[hybrid DFT (HSE06)] cubic O3SrTi [Pm-3m, No. 221], interstitial Co (Co(i)) (remark: a lower state may be missing; less sure for a partly filled d or f shell; the host's gap is unsure; this method missed its lab check): ε(3+/2+) − Ev = 1.45 eV, Ec − ε(3+/2+) = 1.88 eV, ε(2+/+) − Ev = 2.91 eV, Ec − ε(2+/+) = 0.42 eV